First-principles data

Compound & Symmetry & Method & High-frequency dielectric constant ε$_{∞}$ (r2SCAN) & measured \\
\hline
TlHClF & No. 46 & r²SCAN & 3.21 & - \\
CsI2Br & R3m & r²SCAN & 4.00 & - \\
sodium lithium zinc bromide NaLiZnBr$_{4}$ & No. 7 & r²SCAN & 2.77 & - \\
Ag$_{2}$KPS$_{4}$ & No. 121 & r²SCAN & 5.47 & - \\
sodium lithium gallium telluride NaLiGa$_{2}$Te$_{4}$ & No. 82 & r²SCAN & 6.29 & - \\
KMgBi & P4/nmm & r²SCAN & 8.03 & - \\
Li2Zn2In3P5 & I-4m2 & r²SCAN & 9.45 & - \\
Ca2GaSbO6 & P21/c & r²SCAN & 3.93 & - \\
Cs$_{2}$HF$_{2}$Br & No. 12 & r²SCAN & 2.56 & - \\
InSiHS & No. 11 & r²SCAN & 5.76 & - \\
CaCs$_{2}$SiO$_{4}$ & No. 82 & r²SCAN & 2.92 & - \\
rubidium palladium hydride Rb$_{3}$PdH$_{3}$ & No. 123 & r²SCAN & 3.93 & - \\
NaSr2SbO & P4/mmm & r²SCAN & 6.84 & - \\
rubidium hexafluorotantalate (RbTaF$_{6}$) & No. 148 & r²SCAN & 2.12 & - \\
CdLi$_{2}$SiO$_{4}$ & No. 121 & r²SCAN & 3.12 & - \\
TaTiBaKO$_{6}$ & No. 160 & r²SCAN & 5.13 & - \\
β-zinc pyrophosphate & - & r²SCAN & 3.03 & - \\
Li2ZnCl4 & I-42m & r²SCAN & 2.61 & - \\
chalcopyrite cadmium germanium phosphide & No. 122 & r²SCAN & 10.84 & electronic permittivity 9.85 (chalcopyrite) \\
strontium calcium arsenide SrCaAs$_{2}$ & No. 189 & r²SCAN & 7.70 & - \\
massicot (lead(II) oxide) & - & r²SCAN & 6.21 & - \\
SrCaTe$_{2}$O$_{6}$ & No. 14 & r²SCAN & 3.60 & - \\
LiInS2 & Pmc21 & r²SCAN & 4.66 & - \\
LiBiC$_{2}$O$_{6}$ & No. 31 & r²SCAN & 3.58 & - \\
Cu3SbS4 & P-43m & r²SCAN & 5.26 & - \\
sodium indium gallium fluoride NaIn$_{2}$GaF$_{6}$ & No. 225 & r²SCAN & 3.35 & - \\
Cs2ThO3 & C2/m & r²SCAN & 3.60 & - \\
cesium indium fluoride CsInF$_{3}$ & No. 225 & r²SCAN & 2.83 & - \\
montroydite (mercuric oxide) & - & r²SCAN & 5.56 & - \\
magnesium scandium oxide MgSc$_{2}$O$_{4}$ & No. 227 & r²SCAN & 3.71 & - \\
bismuth tantalate (BiTaO$_{4}$) & No. 52 & r²SCAN & 5.29 & - \\
AsSeI & No. 14 & r²SCAN & 8.76 & - \\